Calculated properties

When CdTe (cadmium telluride) (P6_422) is calculated with r2SCAN+rVV10 shifted to the HSE06 gap, the refractive index at long wavelengths is 3.07, the electronic permittivity is 9.45, the refractive index at 589 nm is 3.51, the birefringence at long wavelengths is 0.282, the birefringence at 589 nm is 0.304 and the onset of direct absorption at 1 per μm is 1.28 eV. As measured, CdTe (F-43m) has a refractive index of 2.6 (at 10000 nm) and an electronic permittivity of 7.2 (optical dielectric constant).

We ran r2SCAN+rVV10 shifted to the HSE06 gap on Ba2GeBr6 (P2_1/c) and found that its refractive index at long wavelengths is 2.04, its electronic permittivity is 4.15, its refractive index at 589 nm is 2.11, its birefringence at long wavelengths is 0.041, its birefringence at 589 nm is 0.045 and its Abbe number is 19.